Calculated properties

tetragonal CaAu4Cd2 (I4/mmm), (110) facet, sites: 1 by RPA, on RPBE's structures -> oxygen adsorption energy in the random phase approximation 0.88 eV, OH adsorption energy (RPA) -0.27 eV, E_ads(O) − E_ads(OH) (RPA) 1.15 eV
orthorhombic ScRhSi (Pnma), (001) facet by RPA, on RPBE's structures -> oxygen adsorption energy in the random phase approximation -2.51 eV
rhombohedral PtSe (R-3m), (0001) facet, sites: 1 by RPA, on RPBE's structures -> oxygen adsorption energy in the random phase approximation 2.05 eV
InGeSe (R-3m), (0001) surface, sites: 1 by RPA, on RPBE's structures -> oxygen adsorption energy in the random phase approximation 2.53 eV, sulfur adsorption energy in the random phase approximation 1.65 eV, E_ads(O) − E_ads(S) (RPA) 0.88 eV
rhombohedral Pt2Te3 (R-3m), (0001) facet, sites: 1 by RPA, on RPBE's structures -> oxygen adsorption energy in the random phase approximation 2.49 eV
tetragonal ZrMoN (P4/nmm), (001) facet, sites: 1 by RPA, on RPBE's structures -> oxygen adsorption energy in the random phase approximation 0.69 eV
CsCl-type TiCo, (110) facet, sites: 1 by RPA, on RPBE's structures -> oxygen adsorption energy in the random phase approximation -2.69 eV
cubic FePd6Bi (Fm-3m), (111) facet, sites: 1 by RPA, on RPBE's structures -> oxygen adsorption energy in the random phase approximation 0.44 eV, CO adsorption energy (RPA) -0.95 eV, E_ads(O) − E_ads(CO) (RPA) 1.39 eV